formula & symmetry & case & theory & remark & ω$_{max}$(Γ) [cm-1] \\
\hline
barium zincate & Cmcm & - & r²SCAN & without LO-TO splitting & 644 \\
ScAlNAs & R3m & - & PET-OMat-S (machine-learned potential) & without LO-TO splitting & 630 \\
InBN$_2$ & P$\bar{4}$m2 & -1.5% biaxial strain in the (110) plane & r²SCAN & without LO-TO splitting & 903 \\
BaPt & P63/mmc & - & HSE06 & without LO-TO splitting & 138 \\
BeHgGe$_2$As$_4$ & I$\bar{4}$2m & - & GGA-PBEsol & without LO-TO splitting & 512 \\
CaNb$_2$Ru$_3$ & P4/mmm & - & PET-OMat-S (machine-learned potential) & without LO-TO splitting & 261 \\
epsilon-Ag$_3$Sn & Pmmn & -1% biaxial strain in the (001) plane & MACE-MPA-0 (machine-learned potential) & without LO-TO splitting & 137 \\
L12 Pt$_3$Ag & - & +0.8% uniaxial strain along [001] & r²SCAN & without LO-TO splitting & 198 \\
Pb$_4$SnSe$_2$Te$_3$ & R3m & -3% biaxial strain in the (0001) plane & r²SCAN & without LO-TO splitting & 147 \\
Cd3HgS3Se & R3m & - & LDA & without LO-TO splitting & 283 \\
Sn$_2$Ge$_5$Si & R3m & - & GGA-PBEsol & without LO-TO splitting & 342 \\
MgAgAl4 & C2/m & +1.6% biaxial strain in the (001) plane & HSE06 & without LO-TO splitting & 316 \\
TlBr$_2$I & P6$_3$/mmc & - & MACE-MPA-0 (machine-learned potential) & doubtful: it relaxed to a cell whose proportions differ from the given one's by over 8%; without LO-TO splitting & 221 \\
CsBi$_2$F$_7$ & Cmmm & at 5 GPa & GGA-PBEsol & without LO-TO splitting & 494 \\
GaGeIO$_6$ & P312 & - & GGA-PBEsol & without LO-TO splitting & 620 \\
VPt$_2$Ag & P4/mmm & - & GGA-PBEsol & without LO-TO splitting & 296 \\